Computed values

When the band of the O-H stretch of OH bonded to C and Hf (one mode per cell) at the reacting site after the step O-HfCl3* + glycol → O-HfCl2(OCH2CH2OH)* + HCl (earlier: HfCl4 binds at O-H and loses Cl as HCl) on α-cristobalite SiO2(101) with 4.9 single silanols per nm² (1.6 nm² cell) is calculated with rev-vdW-DF2 (remark: such values missed their lab check in r2SCAN+rVV10; the product may have lower forms), the harmonic normal-mode frequency is 3646 1/cm.
When As(PO4)(OH)2²⁻ (aq) (trigonal pyramidal, singlet, ligand bound by 1 phosphoryl O; ligand, in any protonation state: phosphate) is calculated with ωB97M-V/SMD//B3LYP-D4 with no outer waters, the As–O (ligand phosphoryl) Wiberg bond order is 0.76 and the As–OH Wiberg bond index is 0.81.
When a Ga atom (with a share of the trapped electrons; neighbours O at 1.84, 1.88 and 1.91 Å; nearest metal In at 2.86 Å; 1.61 Å from the defect) at an O vacancy with one H 2.7 Å away (charge -1; as H on metal; the missing O was bonded to 3 In; the metals nearest to the vacant site are Ga at 1.6 Å, In at 2.1 Å, In at 2.1 Å, In at 2.2 Å and In at 3.9 Å) in amorphous In-Ga-Zn oxide (In:Ga:Zn = 10:1:1) is calculated with LAK on r2SCAN geometries (remark: such values missed their lab check; a learned potential made the glass; it may ionize in a larger cell; metals trap two of the electrons, and in HSE06 such forms are almost never as stable as charge +1; the sign means little, as η is near 1), the nuclear quadrupole coupling constant C_Q of ⁷¹Ga is -12.6 MHz and the electric-field-gradient (EFG) asymmetry η is 0.94.
When an Al atom (bonded to 4 O at 1.76 to 1.80 Å; 2.5 Å from the defect's centre; 1.6 Å into the amorphous Al2O3 from the interface at the N face (000-1) of GaN) at an N vacancy (charge +1; 0.9 Å into the GaN from the interface at the N face (000-1) of GaN) in a stack of Al2O3/GaN(0001) stack is calculated with PBEsol ΔSCF on HSE06 geometries (remark: atoms' shifts narrowly missed their lab check; one small model of the interface; the glass has partly ordered; the frozen core made Al's shifts 12% off in test molecules), the Al 2p core-level shift (CLS) referenced to the same atom in the defect-free cell is 0.69 eV, the ΔEB^initial(Al 2p) vs. the same atom without the defect is 0.53 eV and the final-state relaxation contribution to the Al 2p BE shift vs. the same atom with no defect is 0.16 eV.
We ran PBEsol on r2SCAN+rVV10 geometries on the MoSi2(001)/Pca2_1-HfO2(001)/MoSi2(001) junction in short circuit with Si termination of both electrodes (8 cation planes thick, tetragonal MoSi2 strained to fit the film, abrupt single-domain model, polarization counted from cubic fluorite) (remark: not checked against measurements) and found that its E⊥ in the film (normal to the film plane, negative if opposing P) is 5.2 MV/cm.
When P42/nmc tetragonal Hf0.5Zr0.5O2, Li on 6.25% of cation sites, compensating O vacancies on 4.69% of O sites (unstressed, disorder represented by a single Hf15Zr15Li2O61 quasirandom cell) is calculated with r²SCAN (remark: not checked against measurements; the tetragonal cell is distorted, and is tetragonal only on average; nearer to cubic than to tetragonal), the min(apc, bpc, cpc) is 5.100 Å, the second-longest pseudocubic lattice parameter is 5.123 Å and the largest pseudocubic lattice parameter is 5.142 Å.
When a Zn atom (bonded to 4 O; 2.09 Å from the defect) at an O vacancy (charge +2; the missing O was bonded to 4 Zn; nearest metals Zn at 2.1 Å, Zn at 2.4 Å, Zn at 2.5 Å, Zn at 3.1 Å and Zn at 3.2 Å) in amorphous In-Zn oxide (In:Zn = 1:5) is calculated with r²SCAN (remark: not checked against measurements; a learned potential made the glass; includes a lasting rearrangement of the glass; without the cell's charged background, about 0.2 eV higher per unit of positive charge; with the core hole its sign may differ), the initial-state ΔBE(Zn 1s) vs. the Zn mean in the defect-free film is 0.48 eV and the ΔEB(Zn 1s, initial state) with respect to the same site in the defect-free cell is 0.52 eV.
When O-site C adjacent to Hf-site La in HfZrO4 (HZO) (Pc) (polar orthorhombic phase, Hf and Zr in alternate (001) planes, charge +1, at a 4-fold site of O, C1 symmetry, local vibrational mode: the only one) is calculated with PBEsol at r2SCAN's lattice (remark: its lab check passed, but had no case like this), the mode frequency (harmonic) is 881 1/cm.
When the reaction O-H* + InMe3 → O-InMe2* + CH4 (first ligand exchange) on hydroxylated α-Al2O3(0001), with 5.1 terminal OH and 5.1 bridging OH per nm² (1.37 nm² cell) is calculated with r2SCAN+rVV10, the calculated energy gap of the unreacted thin slab including surface states is 5.72 eV, the calculated electronic gap of the thin slab model with its surface states in the TS structure is 4.39 eV and the calculated thin-slab Eg including surface states after reaction and desorption of any gaseous byproduct is 4.98 eV.
We ran LDA on r2SCAN+rVV10 geometries on a shorted capacitor of polar (Pca21) HfO2 (001) between Zr(0001) electrodes (8 cation planes thick, hcp Zr strained to fit the film, abrupt single-domain model, polarization counted from cubic fluorite) (remark: the same calculation in r2SCAN+rVV10 missed its lab check; the electrode is strained by up to 7.1%; an electrode reconstructed; includes any change in the interface's bonding) and found that its n-type SBH difference between polarization states (away from minus toward the electrode) is -0.25 eV.
We ran r²SCAN on an O atom (bonded to 3 In and 1 Ga; 3.24 Å from the defect) at an O vacancy holding one H (charge +1; as H on metal; the missing O was bonded to 4 In; nearest metals In at 2.1 Å, In at 2.2 Å, In at 2.6 Å, In at 2.6 Å and In at 3.7 Å) in In-Ga-Zn oxide (amorphous, 3:1:1 metal atomic ratio) (remark: such values missed their lab check; a learned potential made the glass; the sign means little, as η is near 1) and found that its nuclear quadrupole coupling constant C_Q of ¹⁷O is -1.77 MHz and its electric-field-gradient (EFG) asymmetry η is 0.91.
We ran r2SCAN+rVV10 on rev-vdW-DF2 geometries on an ordered monolayer of the amine C8H19N (R-NH2 → RNH2*, R = octyl) on bare MgO(100) (3.25 molecules per nm², 2 per cell) (remark: not checked against measurements) and found that its monolayer formation energy per molecule from the uncoated substrate and the vapor (negative values favorable) is -1.27 eV.
When P42/nmc tetragonal HfO2, Mg on 6.25% of cation sites, compensating O vacancies on 3.12% of O sites (lattice-matched to the polar phase's (111) plane under 0% biaxial strain, own minimum-energy orientation, cation disorder from a single Hf30Mg2O62 SQS) is calculated with r2SCAN+rVV10 (remark: the tetragonal cell is distorted, and is tetragonal only on average), the Q_Bader(Mg), mean is 1.76 e.
We ran HSE on F on O's site next to La on Hf's site in HfSiO4 (I41/amd) (charge -1, spin 1/2, about Cs symmetry, nucleus: Si with 4 O at 1.64 to 1.68 Å, 2.87 Å from the atom with the most spin) (remark: this charge is never the stable one; the isotropic part lacks core polarization) and found that its ²⁹Si principal hyperfine coupling constant (smallest in magnitude) is -23.0 MHz, its ²⁹Si A-tensor principal component of second-largest magnitude is -23.1 MHz and its largest-magnitude principal component of A(²⁹Si) is -49.7 MHz.
We ran RPBE//rev-vdW-DF2 on the splitting of adsorbed CHOH into adsorbed HCO and one hydrogen adatom on the nitrogen-terminated (10-11) plane of epsilon-phase TaN and found that its reaction barrier measured from the adsorbed reactant is 0.68 eV.
We ran PBEsol on r2SCAN geometries on Cu migration by the vacancy mechanism in IrAl (Pm-3m) (on Al's site, paired with a vacancy of Al) (remark: not checked against measurements; may not be converged with the cell's size) and found that its Eb(solute–vacancy), with Eb > 0 for attraction is -0.24 eV.
When cleavage of oxygen from surface-bound CO2, with CO and O both staying adsorbed, on NiAl(100) terminated by aluminum is calculated with harmonic transition-state theory on optB88-vdW//rev-vdW-DF2 (remark: the same calculation in rev-vdW-DF2 missed its lab check on barriers), the decadic logarithm of the forward rate coefficient in s⁻¹ at 200 °C is 7.7, the decadic logarithm of the forward rate coefficient in s⁻¹ at 300 °C is 8.7, the decadic logarithm of the forward rate coefficient in s⁻¹ at 400 °C is 9.4, the lg(k_rev/s⁻¹) at 300 °C, site-normalised, unit coverages is 0.7 and the log10 of the fraction of gas-phase collisions with the surface that lead to reaction at 300 °C is 0.0.
When interstitial C at the Σ11 (113)[1-10] symmetric tilt grain boundary in fluorite CoSi2 (segregant areal density 1.07 nm^-2) is calculated with RPBE (remark: not checked against measurements), the E_seg at the most stable site vs. the same site type in bulk CoSi2 (negative if bound) is -0.92 eV.
When an N atom (in C2H6N; bonded to 2 C, and to 2 Pt of the surface) of the adsorbed product of the step SiMe3* → SiMe2* + Me* (earlier: SiMe3(NMe2) dissociates at its bond to NMe2) on bare Pt(111) (coverage 0.94 per nm²) is calculated with RPBE ΔSCF on r2SCAN+rVV10 geometries (remark: its lab check passed, but had no case like this; the program warned about the relaxation's electronic state; the product may have lower forms), the N 1s core-level binding energy relative to EF (calibrated against one experimental peak) is 398.57 eV.
We ran GGA-PBEsol on diffusion of the pair of substitutional Cl and a vacancy on Si sites in bulk MnP-type NiSi (remark: not checked against measurements) and found that its migration energy (Em) is 1.47 eV.
When the elementary step CH3CH2I(ads) → CH2CH2I(ads) + H(ads) on Mo(110) at a toluene precoverage of 1.1 nm⁻² (supercell area of 1.75 nm²) is calculated with rev-vdW-DF2 (remark: this method missed its lab check on clean surfaces' barriers; the path may rise further; only an estimate, as no saddle converged; further bonds break past the saddle; the top lies below the separated reactants or products), the reaction barrier measured from the adsorbed reactant is 0.13 eV.
We ran GGA-PBEsol on cleavage through a sheet of V on Co sites in the (0001) plane of Co (P63/mmc) (4.78 V per nm² or 1 per 4 primitive cells of the plane, neutral cell, cut between atomic planes 1.98 Å apart) (remark: not checked against measurements) and found that its relative change in cohesive strength (peak traction) vs. the pure crystal is 0.7 %.
When a Ga atom (with a share of the trapped electrons; neighbours O at 1.86, 1.93 and 1.94 Å; nearest metal Ga at 2.49 Å; 3.1 Å from the defect) at interstitial H (charge -1; as a hydroxyl; nearest metals In at 2.3 Å, Ga at 2.5 Å, Ga at 2.6 Å, Ga at 2.7 Å and Zn at 3.0 Å) in amorphous In-Ga-Zn oxide (In:Ga:Zn = 2:3:1) is calculated with HSE06 on r2SCAN geometries (remark: such values missed their lab check; a learned potential made the glass; metals trap two of the electrons, and in HSE06 such forms are almost never as stable as charge +1; includes a lasting rearrangement of the glass), the nuclear quadrupole coupling constant C_Q of ⁷¹Ga is -25.1 MHz and the electric-field-gradient (EFG) asymmetry η is 0.69.
When NO adsorbed on Rh(111) precovered with 1.9 (MeCp) per nm² (1.57 nm² cell) is calculated with rev-vdW-DF2 (remark: this method missed its lab check on clean surfaces; the clean surface's cell may differ in width), the adsorption energy penalty vs. the clean surface (positive = weaker binding) is -0.10 eV.